DFT results

Ni$_3$In$_2$Te$_2$ (C2/m, monoclinic), biaxially strained by +1% in the (100) plane by PET-OMAD-S (machine-learned potential) → strain energy E$_s$ 1.122 meV atom⁻¹, average in-plane normal stress (+ tensile, − compressive) 0.916 GPa
HfTiTe$_4$ (C2/m, monoclinic) by HSE06+D3(BJ) → theoretical energy band gap 0.00 eV
Ba$_2$InO$_3$F (P4/nmm, tetragonal) by HSE06 → volume 17.4 Å3/atom
C$_{28}$H$_{24}$N$_2$O$_4$Te$_4$ (P$\bar{1}$, triclinic) by HSE06+D3 → electron effective mass 0.85 m_e
In$_4$AlP$_3$Sb$_2$ (Imm2, orthorhombic) by r²SCAN → hole effective mass (harmonic mean over directions) 0.121 m_e
C$_{10}$H$_{16}$N$_2$O$_3$Te$_4$ (C2/c, monoclinic) by r2SCAN+D3(BJ) → theoretical energy band gap 1.93 eV
Sc3Ti3FeBiSb (P-62m) by PBEsol → enthalpy of formation -0.48 eV atom⁻¹
TaNb$_2$W$_3$Al$_2$ (C2, monoclinic) by PET-OMAD-S (machine-learned potential) → enthalpy of formation -0.10 eV atom⁻¹
Mg$_2$Sc$_6$O (Fm$\bar{3}$m, cubic), at 3 GPa by MS-B86bl → volume 20.6 Å3/atom
CuMg2GaTe4 (I-42m) by PBEsol → volume 30.0 Å3/atom
CsTlZn$_2$Sb$_2$ (P$\bar{3}$m1, trigonal) by LDA (remark: doubtful: the gap is so narrow that the bands may be crossed or inverted) → theoretical minimum direct band gap 0.092 eV
ScInAl$_2$N$_4$ (P3m1, trigonal), -3% uniaxial deformation along [0001] by PBEsol → volume 12.5 Å3/atom